First-principles data

Pt$_5$RuTi$_2$ (Pbam, #55); optB88-vdW; near-Fermi-level density of states (DOS, window half-width ≈ 0.4 eV): 0.539 states/eV per atom
CaCu2Zn2 (I4/mmm), neutral Cu interstitial, 25-atom cell; BEEF-vdW; near-Fermi-level density of states (DOS, window half-width ≈ 0.4 eV): 0.431 states/eV per atom
Ba4LaRu3O12 (C2/m); HSE06; near-Fermi-level density of states (DOS, window half-width ≈ 0.4 eV): 0.035 states/eV per atom; spin polarization near E$_F$: -1.42 %; maximum site-projected spin moment: 1.661 Bohr magnetons
Ge$_3$Si$_{10}$Sn (R3m, #160); HSEsol; near-Fermi-level density of states (DOS, window half-width ≈ 0.4 eV): 0.053 states/eV per atom
Sn2SbSe4 (Fdd2); r2SCAN; near-Fermi-level density of states (DOS, window half-width ≈ 0.4 eV): 0.308 states/eV per atom
NpSbTe (P4/nmm, #129), neutral Te-on-Sb antisite, 24 atoms/cell; r2SCAN (remark: doubtful: the run may have ended in a false, metastable or unconverged electronic or spin state); near-Fermi-level density of states (DOS, window half-width ≈ 0.4 eV): 0.445 states/eV per atom; spin polarization near E$_F$: 55.45 %; total spin magnetic moment of the cell: 30.45 Bohr magnetons; maximum site-projected spin moment: 3.846 Bohr magnetons
MoRu$_2$Si$_3$Zr$_3$ (Cm, #8), Nb on the Zr site (site 1 of 2), 1 of 9 replaced; WC; near-Fermi-level density of states (DOS, window half-width ≈ 0.4 eV): 0.410 states/eV per atom
Nb4VC5 (C2/m), Si substituting for C (next to 4 Nb and 2 V), 1 in 15; PBEsol; near-Fermi-level density of states (DOS, window half-width ≈ 0.4 eV): 0.397 states/eV per atom
CsCl-type CoSi (Pm$\bar{3}$m, #221); OFR2; near-Fermi-level density of states (DOS, window half-width ≈ 0.4 eV): 0.612 states/eV per atom; spin polarization near E$_F$: -54.27 %; maximum site-projected spin moment: 0.670 Bohr magnetons
Mo3B2 (P4/mbm), Gd substituting for Mo (12-fold site), 1 in 18; PBEsol+SOC; near-Fermi-level density of states (DOS, window half-width ≈ 0.4 eV): 0.547 states/eV per atom; total spin magnetic moment of the cell: 6.908 Bohr magnetons; maximum site-projected spin moment: 6.712 Bohr magnetons; magnitude of the largest atomic orbital magnetic moment: 0.013 Bohr magnetons
CuHfTe$_2$Ti$_5$ (Amm2, #38); r2SCAN+SOC; near-Fermi-level density of states (DOS, window half-width ≈ 0.4 eV): 0.725 states/eV per atom
TaNiGe (P-62m), neutral Ni vacancy, 27-atom cell; PBEsol; near-Fermi-level density of states (DOS, window half-width ≈ 0.4 eV): 0.625 states/eV per atom